Simulation summary

Formula & Space group & Case & Theory & Remark & Result \\
\hline
Mn$_{3}$Pt & No. 221 & Re$_{Mn}$, 1/24 substitution & MVS & doubtful: the cells may be in different spin or electronic states, so their differences needn't come from the stated change & total magnetization of the cell 82.54 Bohr magnetons \\
Br$_{2}$Cl$_{4}$Cs$_{2}$Sn & No. 139 & Te$_{Br}$, 1/8 substitution & GGA-PBEsol & - & total magnetization of the cell 1 Bohr magnetons; largest on-site spin moment 0.414 Bohr magnetons \\
F$_{6}$LiTa & No. 148 & Pb$_{Li}$, 1/4 substitution & SOGGA & - & total magnetization of the cell 1 Bohr magnetons; largest on-site spin moment 0.249 Bohr magnetons \\
B$_{3}$Ga$_{2}$N$_{5}$ & No. 8 & Zn$_{Ga}$ (site 1 of 2), 1/6 substitution & vdW-DF-cx & doubtful & total magnetization of the cell 0.332 Bohr magnetons; largest on-site spin moment 0.069 Bohr magnetons \\